Simulation summary

crystal & symmetry & case & theory & remark & result \\
\hline
HfCp(NMe2)3 adsorbed on bare NiSi(010), in the setting Pnma, whose b is the shortest axis & - & non-dissociative adsorption, θ = 0.44 nm⁻² & rev-vdW-DF2 & not checked against measurements; the thin slab distorts; the surface is metastable, as it has a lower form & adsorption energy (negative if bound) -2.01 eV \\
Ge-I & - & interstitial oxygen neighboring interstitial oxygen, at the measured lattice, charge 0, Cs symmetry, local vibrational mode: the highest of 4, shared by the defect's O and O & r2SCAN & - & Δω$_{harm}$ (¹⁶O → ¹⁸O at both defect O atoms) -42.2 cm-1 \\
HfZrO4 & Pc & interstitial N, polar orthorhombic phase, Hf and Zr in alternate (001) planes, charge -2, spin 1/2, about C1 symmetry & r2SCAN on HSE06 geometries & this charge is never the stable one & spin population summed over all Hf atoms 0.05 electrons; spin population summed over all N atoms 0.63 electrons; spin population summed over all O atoms 0.31 electrons; spin population summed over all Zr atoms 0.01 electrons \\
F atom transfer from adsorbed SiCl$_{3}$F to the Si-terminated CoSi$_{2}$(111) surface, leaving SiCl$_{3}$* & - & - & RPBE//rev-vdW-DF2 & the reactant is unbound in this method, so this means little & forward activation barrier from the adsorbed reactant 1.51 eV \\
CH$_{3}$N(CH$_{2}$)CH$_{3}$ on Al/Co-terminated CoAl(110) & - & - & r2SCAN+rVV10//rev-vdW-DF2 & the same calculation in rev-vdW-DF2 missed its lab check; the slab's lower magnetic state isn't used & ΔE$_{form}$ with CH$_{4}$, NH$_{3}$ and H$_{2}$ gases as the energy reference 2.20 eV \\
C14 MgIr$_{2}$ & - & r2SCAN-relaxed structure & r2SCAN + spin-orbit coupling & - & ballistic conductance per unit area across the (0001) plane 0.588 ×10¹⁵ S/m²; ballistic conductance per unit area across the (10$\bar{1}$0) plane 0.496 ×10¹⁵ S/m²; ballistic conductance per unit area across the (11$\bar{2}$0) plane 0.491 ×10¹⁵ S/m²; ballistic conductance per unit area across the (10$\bar{1}$1) plane 0.542 ×10¹⁵ S/m² \\
phenol adsorbed on Ru(0001), with a quarter layer of O in hcp hollows (2×2) & - & non-dissociative adsorption, θ = 0.99 nm⁻² & r2SCAN+rVV10 & - & shortest C-Ru bond length between adsorbate and surface 2.20 Å; shortest O-H···O hydrogen bond length, from the adsorbate's H to the acceptor 1.87 Å; largest Δr(C–C) upon adsorption 0.055 Å; largest change in C-O bond length on adsorption -0.015 Å; largest change in O-H bond length on adsorption 0.012 Å \\
zinc-blende ZnSe & F$\bar{4}$3m & phosphorus on the selenium site, Δμ$_{i}$ = 0 for all elements, relative to the elemental phases & HSE06 & not checked against measurements & energy of defect formation with the Fermi level at the gap centre 1.68 eV; favoured charge state with the Fermi energy at the middle of the band gap -1 e; formation energy at the VBM for charge state 0 2.47 eV; formation energy at the VBM for charge state -1 2.89 eV \\
reaction cyclo[C(CH3)(SiH2)CHCHCHCH]* → (MeCp)* + SiH2* on Sc/Si-terminated ScSi(010) (axes c < a < b) & - & - & optB88-vdW//rev-vdW-DF2 & the same calculation in rev-vdW-DF2 missed its lab check; the program warned about an electronic state & forward activation barrier from the adsorbed reactant 0.39 eV \\
HfF$_{4}$ (amorphous) & - & reaction Hf* + 4 F* + 2 CH3OH(g) → Hf vacancy + HfF2(OCH3)2(g) + 2 HF(g) at a top Hf atom (originally bonded to 6 F), in-plane supercell area: 1.39 nm2 & HSE06-D3(BJ)//r2SCAN+rVV10 & r2SCAN+rVV10 missed its lab check on which materials etch; one site of one small amorphous model & overall reaction energy per atom removed 3.44 eV \\
the gas-phase dissociation Ru(allyl)2(cod) → Ru(allyl)(cod) + allyl & - & cod: 1,5-cyclooctadiene & r2SCAN-D4//ωB97X-D3(BJ) & not checked against measurements & bond dissociation energy at 0 K 2.18 eV \\
iPrNH2 adsorbed on hydroxylated α-Al2O3(0001), with 15.3 bridging OH per nm² & - & non-dissociative adsorption, θ = 0.73 nm⁻² & r2SCAN+rVV10 & - & length of the shortest O-H···N H-bond, measured from the surface H atom to the acceptor 1.91 Å \\
dissociative electron capture by WF(OH) in the gas phase giving WF + OH⁻ & - & - & B2GP-PLYP-D3(BJ)//ωB97X-D3(BJ) & not checked against measurements; a ground state's spin is unsure & reaction threshold energy from thermochemistry at 0 K 3.85 eV \\
Si(NH$_{2}$)$_{3}$-NH$_{2}$ + H2O reaction in aqueous solution (Si–N cleavage, silicon nitride cluster model) & - & 3 additional explicit water molecules, pure water, associative pathway, not the lowest one found & LC-ωPBE-D3(BJ)/SMD//B3LYP-D4 & this method missed its lab check; ωB97M-V's Si-N barriers are far below those from measured etch rates & Δ‡G at 25 °C (greatest increase from the reactants or any preceding local minimum) 74.6 kJ/mol \\
Si(100)-(2×1) fully covered by NH$_{2}$–Si–Si–H dimers, all oriented the same way within the row & - & etch step (*Si)2(*SiH)Si(NH2) + HF(g) → (*Si)2SiF(NH2) + *SiH2 (HF breaking the Si-Si dimer bond), lateral cell size: 1.18 nm² & HSE06-D3(BJ)//r2SCAN+rVV10 with a ωB97M-V cluster correction & r2SCAN+rVV10 missed its lab check on barriers; a higher saddle may lie on the way & E$_{a}$ (from the adsorbed state) 1.88 eV; transition state energy E$_{TS}$ referenced to the free reactants 1.19 eV; reverse activation barrier 2.82 eV \\
Ni interstitial in a-Si$_{3}$N$_{4}$ & - & for q = +2, averaged over cells with only the lowest-energy site of each counted & r2SCAN & this method missed its lab check; a learned potential made the glass; the guest binds to a flaw of the glass in some cells & shortest interatomic distance from Ni 2.00 Å \\
P63mc 4H-SiC with 2.08% Ga occupancy of the Si sublattice (1.0×10²¹ cm⁻³) & - & periodic array of neutral dopants, site beside 4 C (hexagonal), at the undoped r2SCAN lattice, site symmetry 3m & r2SCAN & not checked against measurements; another form is close in energy, and other methods may prefer it & c-axis strain ε$_{c}$ for an unconstrained cell 0.177 %; stress-free strain perpendicular to c 0.127 %; relative change in lattice parameter per unit dopant concentration 1.42 Å³; computed change in E$_{g}$ due only to the lattice strain from the dopants -0.002 eV \\
non-polar orthorhombic HfO$_{2}$ (space group Pbcn) doped with 6.25 cat.% Lu and charge-balanced by oxygen vacancies on 1.56% of oxygen sites & - & fully relaxed, single Hf$_{30}$Lu$_{2}$O$_{63}$ SQS & r2SCAN & not checked against measurements & energy relative to the polar orthorhombic Pca2_1 phase 47.0 meV per formula unit \\
one Fe atom on a free-standing pristine ZrS$_{2}$ monolayer with the octahedral 1T structure & - & at the top of the penetration barrier & r2SCAN+rVV10 & - & distance from the sheet's mid-plane 0.20 Å; Bader partial charge of iron 0.49 e; atomic moment of iron by Hirshfeld analysis 2.49 Bohr magnetons; total magnetization 2 Bohr magnetons; shortest Fe-S distance 2.18 Å; shortest Fe-Zr distance 2.48 Å \\
SiMe3Cl adsorbed on TiN(111), with a full layer of O in the places of the next N & - & non-dissociative adsorption, θ = 1.08 nm⁻² & vdW-DF2 & not checked against measurements; an idealized termination & adsorption energy (negative if bound) -0.39 eV \\
reaction Al(CH3CH(CH2)CH3)3(g) + RuCp2(g) → RuAl(s) + 2 CpH(g) + 3 CH3C(CH2)CH3(g) + 1/2 H2(g) & - & - & ωB97M(2) with measured sublimation enthalpies and rev-vdW-DF2's formation energy of the solid & the same calculation in ωB97M-V missed its lab check & Δ$_{r}$H(298 K) 1.67 eV \\
water-induced Ge–Si bond scission in aqueous GeH$_{3}$-SiH$_{3}$ (a molecular model of SiGe) & - & pure water, 3 explicit water molecules added, direct reaction, no adduct formed & ωB97M-V/SMD//B3LYP-D4 & this method missed its lab check & free energy of the pre-reaction complex with respect to the isolated reactants at 25 °C 21.9 kJ/mol; Gibbs free energy change from the isolated reactants to the first transition state, where the germanium–oxygen bond forms and the germanium–silicon bond breaks, at 25 °C 195.6 kJ/mol; G$_{rel}$ of the intermediate after bond scission and attachment of a new group to the center (25 °C, reference: separated reactants) 179.3 kJ/mol; Gibbs free energy of the product complex relative to the separated reactants at 25 °C 14.6 kJ/mol \\
amorphous indium gallium zinc oxide with an atomic ratio of In:Ga:Zn = 1:1:2 & - & O atom (bonded to 1 In, 1 Ga and 2 Zn; 2.95 Å from the defect) at interstitial H (charge -1; as H on metal; nearest metals Zn at 1.7 Å, Zn at 1.8 Å, Ga at 2.2 Å, Zn at 2.9 Å and Zn at 3.1 Å) & LAK on r2SCAN geometries & such values missed their lab check; a learned potential made the glass; usually not the lowest form at this charge; includes a lasting rearrangement of the glass & C_Q(¹⁷O) 2.22 MHz \\
H at an O vacancy site in amorphous In Si oxide with In and Si in the atomic ratio 5:1 & - & H bound to a pair of In atoms at distances of 1.85 and 1.88 Å, q = +1, no O closer to H than the one at 2.58 Å & r2SCAN & a learned potential made the glass; this method's wavenumbers just missed their lab check & wavenumber of the stiffest harmonic H mode 1604 cm-1; Bader net charge on hydrogen -0.44 e \\
V_O in TiN(001)/m-HfO$_{2}$(010)/TiN(001) with 7.5 additional O/nm² & - & in m-HfO$_{2}$, 7.4 Å from the outermost atomic plane of the electrode at interface 1, coordinated by 3 Hf, 9.4×10¹³ cm⁻² & LAK & one site in one model; another charge is nearly as low & q at E$_{F}$ of the electrode 1 e; Bader electron transfer from the defect to the electrode 0.36 \\
gas-phase reaction HfCl$_{4}$ + HCOOH → Hf(HCOO)Cl$_{3}$ + HCl & - & - & ωB97X-D3(BJ) & - & activation entropy ΔS‡ at 298 K and 1 bar for the singlet pathway from isolated reactants -153.4 J/(mol K); zero-point energy correction to the activation enthalpy from separated reactants (singlet pathway) -6.7 kJ/mol \\
electron-attachment-induced fragmentation of vapor-phase SnI$_{2}$ into SnI⁻ and neutral I & - & - & B2GP-PLYP-D3(BJ)//ωB97X-D3(BJ) & not checked against measurements & reaction threshold energy from thermochemistry at 0 K 1.26 eV \\
gaseous GeH(NH2) & - & name: amidohydridogermanium & B2GP-PLYP-D3(BJ)//ωB97X-D3(BJ) & not checked against measurements & IP_vert 9.03 eV; adiabatic IE 8.65 eV; EA_adiab 0.10 eV; vertical detachment energy (VDE) of the anion 0.35 eV \\
third intermediate in the aqueous oxidation of the Ge-Si bond of Ge(SiH3)(OH)2-SiH3 (a cluster model of SiGe) by HO2⁻ & - & 2 further explicit waters, etchant at 1 mol/L, multistep oxidation; at this point: with the bond broken and nothing in its place & ωB97M-V/SMD//B3LYP-D4 & - & intrinsic atomic orbital partial charge on the central germanium atom 0.36 e; IAO atomic charge on the departing Si atom 1.02 e \\
GaAs & F$\bar{4}$3m & C_As at the As core of the perfect 60° dislocation, Burgers vector 1/2⟨110⟩, line along ⟨110⟩, glide plane (111), core structure: glide set, with a 5/7 ring and a single period, one defect per 16.0 Å of line & dielectric-dependent r2SCAN hybrid on r2SCAN geometries & the same calculation in r2SCAN missed its lab check in Si; includes the potential of a charged line, which depends on the cell & binding energy to the dislocation in charge state -1 (positive = attractive) 0.62 eV \\
reaction SeF$_{3}$(g) + e⁻ → SeF$_{2}$⁺(g) + F⁻(g) + e⁻ & - & - & r2SCAN-D4//ωB97X-D3(BJ) & not checked against measurements & reaction threshold energy from thermochemistry at 0 K 9.40 eV \\
O dangling bond (backed by one Hf) with Cl in place of the O near the interface of amorphous HfO2 on monolayer WSe2 & - & d$_{int}$ = 1.3 Å (in a-HfO$_{2}$, from interface #1) & HSE06+D3(BJ) & one site in one model; shallow levels aren't counted & energetically favoured defect charge q throughout the energy gap of single-layer WSe$_{2}$ 0.00 e \\